DFT (LDA) run on Au2PtBa3Sb3 (R32) finished: calculated electronic band gap = 0.00 eV
DFT (LDA) run on ordered Mg0.6Hg0.4Se (R3m) finished: calculated electronic band gap = 0.38 eV
DFT (r2SCAN) run on TiTa2ZrSi2 (Cm) finished: calculated electronic band gap = 0.00 eV
Hartree-Fock run on gray selenium, (10-10)-plane biaxial strain: -2% finished: calculated electronic band gap = 7.63 eV; vs experiment: unstrained Se (P3121): band gap = 1.8 eV (0 K)
hybrid DFT (HSE06) run on RhRbSe2 (R-3m), fixed CsRhSe2 cell finished: calculated electronic band gap = 1.75 eV
hybrid DFT (HSE06) run on AgMo3 (Immm) finished: calculated electronic band gap = 0.00 eV
r2SCAN-L run on ordered Zr1.5Ti1.5Te2 (Amm2), under uniaxial strain of +2% in the [100] direction, other dimensions fixed finished: calculated electronic band gap = 0.00 eV
hybrid DFT (HSE06) run on ordered Sc0.5Al0.5N (Pmn21) finished: calculated electronic band gap = 3.81 eV
hybrid DFT (HSE06) run on GaPt2Mn (P4/mmm) (remark: not the ground state) finished: calculated electronic band gap = 0.00 eV
hybrid DFT (HSE06) run on SrLaCo2N2 (P-4m2) finished: calculated electronic band gap = 0.00 eV
HSE03 run on V4NiPd (P2/m) finished: calculated electronic band gap = 0.00 eV
hybrid DFT (HSE06) run on AuInS2 (I-42d) finished: calculated electronic band gap = 0.38 eV